First-principles data

hybrid DFT (HSE06) predicts that HfO2 in the polar orthorhombic Pca2_1 structure with V replacing 12.5% of the cations and 3.12% of the cation sites left empty for charge compensation (unstressed, one Hf27V4O64 special quasi-random structure, single-domain, long axis labelled 1, positive 3 along the polarization relative to the fluorite parent phase) (remark: not checked against measurements) has an e33 piezoelectric coefficient of -2.19 C m⁻², an e31 piezoelectric coefficient of -3.12 C m⁻², an e32 piezoelectric coefficient of -1.97 C m⁻², an e15 piezoelectric coefficient of -0.49 C m⁻² and an e24 piezoelectric coefficient of 0.48 C m⁻². DFT (PBEsol) predicts that rutile-structured TiO2 with 2 aluminum substituted for titanium and 1 missing oxygen atom per 12 formula units (minimum-energy configuration among those sampled, fully optimized, Pm symmetry, axes as in undistorted rutile, ordered a ≤ b) (remark: not checked against measurements; the cell is polar, so this may be a frozen ferroelectric's response; undoped rutile TiO2 comes out much too soft; includes local shifts around the defects) has an ionic polarisation (point-charge model, formal valences) of 8.4 μC/cm2. ωB97M-V//r²SCAN+rVV10 gives the etch step HBr(g) → Br (on 1 Ga) + H (on 1 O) (HBr splitting its H-Br bond, starting over Zn and O) on a-InGaZnO4 with 6.9 OH/nm² (surface area of 1.16 nm² per cell) (remark: not checked against measurements; one patch of a glass that a learned potential made; other bonds change too; the surface is metastable, as it has a lower form) an E_product − E_reactants for the same dissociation (reactants separated, product the lowest in energy found and possibly bonded otherwise than written) of -1.95 eV. PBE0-D3(BJ)//ωB97X-D3(BJ) gives dissociative electron ionisation of an isolated TeHF molecule giving neutral TeH, F⁺ and 2 outgoing electrons (remark: not checked against measurements) a thermochemical threshold Eth(0 K) of 20.71 eV.